DFT results

crystal	space group	system	theory	remark	result
A15 Nb3Si	Pm-3n	Mg substituting for Nb, 1 in 24	r²SCAN	-	N(E) within ~0.4 eV of E_F 0.858 states/eV per atom
cubic perovskite SrTiO3	-	Ti-site Zn (Zn_Ti), 1/8 substitution	MS0	doubtful: the moment doesn't fit the electron count, so bands are partly filled on this k-mesh	total spin moment m_s of the cell 1.334 μB; highest spin magnetic moment among all atomic sites 0.166 μB